{"formula": "CuAu3In5Sn3", "sg": "Cm", "xc": "MACE-MPA-0 (machine-learned potential)", "transverse elastic wave velocity in the polycrystal [km/s]": 1.352, "Debye temperature (elastic) [K]": 156.1}
{"formula": "Cu4Zn2Sn2Se3STe4", "sg": "Cm", "xc": "PET-MAD-S 1.6 (machine-learned potential)", "transverse elastic wave velocity in the polycrystal [km/s]": 2.020, "Debye temperature (elastic) [K]": 228.8}
{"formula": "Rb2Pt4SeS5", "sg": "Cm", "xc": "PET-OMat-S+D3(BJ) (machine-learned potential)", "transverse elastic wave velocity in the polycrystal [km/s]": 1.559, "Debye temperature (elastic) [K]": 179.3}
{"formula": "Li2Cd2In2Te5Se", "sg": "P1", "xc": "MACE-MPA-0 (machine-learned potential)", "transverse elastic wave velocity in the polycrystal [km/s]": 1.586, "Debye temperature (elastic) [K]": 164.1}